DFT results

When BaPd2Al in P63/mmc is calculated with r2SCAN, the imaginary part of the interband dielectric function at 3 eV is 7.6 and the imaginary part of the interband dielectric function at 5 eV is 3.6. When Na2NpO6Sr3 in C2/m, no. 12 is calculated with r²SCAN+U, the E_hull is 21 meV per atom and the density ρ is 5.70 g/cc. We ran r2SCAN on Mg2MnNi3 in P63/mmc, no. 194 and found that its elastic tensor component C11 is 216 GPa, its elastic tensor component C12 is 73.1 GPa, its elastic tensor component C13 is 65.0 GPa, its elastic tensor component C33 is 223 GPa and its elastic tensor component C44 is 47.8 GPa. When the 119Sn Mössbauer spectrum of V12Sn3Sb in Pmmm is calculated with r2SCAN, the average Mössbauer isomer shift (IS) referenced to CaSnO3 or SnO2 is 1.43 mm/s.